GGA-PBE predicts that Ga3NAs2 (11-20) [P3m1] (5.6 Å film) has a surface energy σ of 0.4 J/m^2. r²SCAN gives C14 Mg2Y (10-10) (15.6 Å film) (remark: doubtful: it includes the strain energy of another functional's geometry) a surface energy σ of 1.0 J/m^2. PET-MAD-S 1.6 (machine-learned potential) gives CuBiSCl2 (100) [Cmcm] (8.0 Å film) a surface energy σ of 0.3 J/m^2. GGA-PBE predicts that CsCl-type KCl (110) (10.8 Å film) has a surface energy σ of 0.2 J/m^2. Experimentally, KCl (Fm-3m) has a surface energy of 0.11 J/m² (298 K). GGA-PBEsol gives InPb (010) [C2/m] (3.4 Å film) a surface energy σ of 0.5 J/m^2. PBE+D3 gives ordered Cd0.5Zn0.5Te (11-20) [P3m1] (9.0 Å film) (remark: doubtful: it includes the strain energy of another functional's geometry) a surface energy σ of 0.4 J/m^2. r²SCAN gives Ni2CuAl (110) [Pmm2] (8.3 Å film) (remark: doubtful: it includes the strain energy of another functional's geometry) a surface energy σ of 1.6 J/m^2. GGA-PBEsol predicts that WC-type TaN (11-20) (7.3 Å film) has a surface energy σ of 3.4 J/m^2. PET-OMAD-S (machine-learned potential) gives Pb4SSeTe2 (010) [C2/m] (11.0 Å film) a surface energy σ of 0.5 J/m^2. PBE+D3(BJ) predicts that delafossite CuInO2 (10-10) (4.8 Å film) (remark: doubtful: it includes the strain energy of another functional's geometry) has a surface energy σ of 1.6 J/m^2. GGA-PBE gives the (100) surface of RbTlO [P4/nmm] (10.2 Å film) (remark: doubtful: it includes the strain energy of another functional's geometry) a surface energy σ of 0.2 J/m^2. GGA-PBEsol predicts that LaNi2Ge2 (100) [I4/mmm] (6.2 Å film) has a surface energy σ of 1.5 J/m^2.